First-principles data

low-density a-InGaZnO₄ (ρ = 5.24 g/cm³), In atom (neighbours O at 2.14, 2.15, 2.18, 2.33 and 2.54 Å; nearest metal Zn at 2.99 Å; 2.01 Å from the defect) with the most spin in its sphere at an O vacancy (charge +1; the missing O was bonded to 2 In and 1 Zn; nearest metals In at 2.0 Å, In at 2.0 Å, Zn at 2.2 Å, Zn at 3.1 Å and Ga at 3.1 Å); HSE06 on r2SCAN geometries (remark: a learned potential made the glass; this form is never the stable one in HSE06); net s spin on the atom (in its PAW sphere): 0.119 electrons; net p spin on the atom (in its PAW sphere): 0.057 electrons; net d spin on the atom (in its PAW sphere): 0.008 electrons